Computed values

[HSE06 on r²SCAN geometries] amorphous InGaZnO₄ (a-InGaZnO₄), O atom (bonded to 1 In and 3 Zn; 3.28 Å from the defect) at an O vacancy (charge +2; the missing O was bonded to 1 In and 3 Zn; nearest metals Zn at 2.0 Å, Zn at 2.1 Å, In at 2.3 Å, Zn at 2.6 Å and In at 3.2 Å) (remark: such values missed their lab check; a learned potential made the glass): NQCC C_Q for ¹⁷O = -2.89 MHz